cubic Y2O3 (Ia-3), Ge on Y's site next to Ge on Y's site, charge +1, spin 1/2, on the Y site with 6 O at a mean 2.28 Å and the Y site with 6 O at a mean 2.28 Å, about C1 symmetry, nucleus: Y with 6 O at 2.22 to 2.48 Å, 3.69 Å from the atom with the most spin by DD-PBE0 on HSE06 geometries (remark: this charge is never the stable one; the isotropic part lacks core polarization) => ⁸⁹Y Fermi contact coupling a_iso -7.17 MHz, anisotropic ⁸⁹Y hyperfine parameter b (A∥ = a + 2b) -0.72 MHz
α-quartz GeO2, fluorine–yttrium complex (F(O)–Y(Ge)), charge -1, spin 1/2, about C1 symmetry, nucleus: Y with 3 O at 2.06 to 2.09 Å and 1 F at 2.16 Å, part of the defect, 3.11 Å from the atom with the most spin by r²SCAN on HSE06 geometries (remark: this charge is never the stable one; the isotropic part lacks core polarization) => ⁸⁹Y Fermi contact coupling a_iso -21.5 MHz, anisotropic ⁸⁹Y hyperfine parameter b (A∥ = a + 2b) -3.03 MHz
A-type La2O3, aluminum–yttrium complex (Al(La)–Y(La)), charge +1, spin 1/2, about C1 symmetry, nucleus: Y with 7 O at 2.25 to 2.61 Å, part of the defect, 2.47 Å from the atom with the most spin by DD-PBE0 on HSE06 geometries (remark: a lower, rearranged state exists; the isotropic part lacks core polarization) => ⁸⁹Y Fermi contact coupling a_iso 6.83 MHz, anisotropic ⁸⁹Y hyperfine parameter b (A∥ = a + 2b) 0.18 MHz
HfSiO4 (I41/amd), Ti on Hf's site next to Y on Hf's site, charge 0, spin 1/2, about C1 symmetry, nucleus: Y with 8 O at 2.20 to 2.43 Å, part of the defect, 2.33 Å from the atom with the most spin by HSE06 (remark: the isotropic part lacks core polarization) => ⁸⁹Y Fermi contact coupling a_iso 1.27 MHz, anisotropic ⁸⁹Y hyperfine parameter b (A∥ = a + 2b) -0.49 MHz
alpha-Al2O3 (R-3c), yttrium–yttrium complex (Y(Al)–Y(Al)), charge -1, spin 1/2, about C1 symmetry, nucleus: Y with 7 O at 2.09 to 3.02 Å, part of the defect, 3.25 Å from the atom with the most spin by r²SCAN on HSE06 geometries (remark: hardly checked against measurements for such a metal; the orbital term is left out, and may be large; the isotropic part lacks core polarization) => ⁸⁹Y Fermi contact coupling a_iso -21.4 MHz, anisotropic ⁸⁹Y hyperfine parameter b (A∥ = a + 2b) -3.01 MHz
ferroelectric orthorhombic HfO2, aluminum–yttrium complex (Al(Hf)–Y(Hf)), charge -1, spin 1/2, about C1 symmetry, nucleus: Y with 7 O at 2.13 to 2.56 Å, part of the defect, 2.56 Å from the atom with the most spin by HSE06 (remark: this charge is never the stable one; the electron may be partly the host's own; the isotropic part lacks core polarization) => ⁸⁹Y Fermi contact coupling a_iso -0.41 MHz, anisotropic ⁸⁹Y hyperfine parameter b (A∥ = a + 2b) -1.07 MHz
HfZrO4 (Pc), La on Zr's site next to Y on Zr's site, polar orthorhombic phase, Hf and Zr in alternate (001) planes, charge -1, spin 1/2, about C1 symmetry, nucleus: Y with 8 O at 2.14 to 2.92 Å, part of the defect, 2.23 Å from the atom with the most spin by r²SCAN on HSE06 geometries (remark: this charge is never the stable one; the isotropic part lacks core polarization) => ⁸⁹Y Fermi contact coupling a_iso 6.60 MHz, anisotropic ⁸⁹Y hyperfine parameter b (A∥ = a + 2b) -0.50 MHz